DFT results

Formula & Case & Method & Remark & Result \\
\hline
bond-breaking step that turns adsorbed NHNH into adsorbed NHN plus hydrogen adatom on N/Ti-terminated TiN(100) & - & r2SCAN+rVV10//rev-vdW-DF2 & not checked against measurements & energy of reaction with all species adsorbed separately 0.83 eV \\
β-Si3N4(0001) with mixed OH/NH termination (6.0 and 6.0 groups per nm², respectively) & reaction N-H* + MoOF4 → N-MoOF3* + HF, 1.50 nm² surface unit cell & r2SCAN+rVV10 & not checked against measurements; the gaseous product is hardly bound there; the slab has a lower form & energy of the adsorbed products relative to the separated reactants 0.76 eV \\
transfer of one hydrogen atom from adsorbed (CH3)3CNH2 to the Mo/N-terminated β-Mo2N(001) surface to leave adsorbed CH3C(CH2)(CH3)NH2 & - & r2SCAN+rVV10//rev-vdW-DF2 & not checked against measurements & energy of reaction with all species adsorbed separately -0.24 eV \\
the reaction NH3* + I* → NH2* + HI* on Ru/Si-terminated CsCl-type RuSi(110) & - & rev-vdW-DF2 & not checked against measurements & energy of reaction with all species adsorbed separately 1.73 eV \\
loss of the cyclo-CH2CHCHCHCHCH ligand from Ru(cyclo-CH2CHCHCHCHCH)(CO)3* to the Ru(0001) surface, leaving Ru(CO)3* & - & optB88-vdW//rev-vdW-DF2 & this method puts whole depositions too far uphill & energy of reaction with all species adsorbed separately -1.04 eV \\
breakdown of Al(CH3)2 already adsorbed on rhodium (211) into Al(CH3)* and CH3* & - & optB88-vdW//rev-vdW-DF2 & this method puts whole depositions too far uphill & energy of reaction with all species adsorbed separately -0.67 eV \\
Si44N62H26 model of a-SiN:H with 20% hydrogen content & reaction Si-N + H2 → Si-H + H-N of one molecule with one Si-N bond, one bond chosen as representative, 1.71 Å long, coordination 4 N at the attacked Si and 3 Si at the leaving N, angles to the bond at that N 117° and 126° & r2SCAN on r2SCAN+rVV10 geometries & the same calculation in r2SCAN+rVV10 missed its lab check on reaction energies; the glass is a bond-switching model; the attacked bond doesn't fully break & energy of reaction from the separated gas molecule and glass, negative when energetically favored 2.11 eV \\
the reaction AlH(CH3)2Cl* + RuCl(CO)3* → Ru(CH3)Cl(CO)3* + AlH(CH3)Cl* on Al-terminated RuAl(100) & - & optB88-vdW//rev-vdW-DF2 & this method puts whole depositions too far uphill & energy of reaction with all species adsorbed separately 0.73 eV \\